Crystal & Space group & Method & E(VB) − E(VB−1) [eV] \\
\hline
Cl$_{6}$IP & P-42$_{1}$m, tetragonal & r²SCAN+rVV10 & 0.00 \\
BeF$_{6}$KSc & P2$_{1}$/m, monoclinic & r2SCAN & 0.00 \\
Si2N3H & Cmc21 & r2SCAN & 0.00 \\
Nb$_{2}$O$_{7}$PrRb & Imma, orthorhombic & r2SCAN & 0.00 \\
Ag$_{3}$Cl$_{2}$F$_{6}$Sb & C2/m, monoclinic & r2SCAN & 0.10 \\
As$_{3}$Cd$_{2}$Ge$_{2}$P & C2, monoclinic & r²SCAN+rVV10 & 0.15 \\
C9H8N2O7 & Fdd2 & r²SCAN+rVV10 & 0.00 \\
CaKO$_{4}$P & Pnma, orthorhombic & r2SCAN & 0.00 \\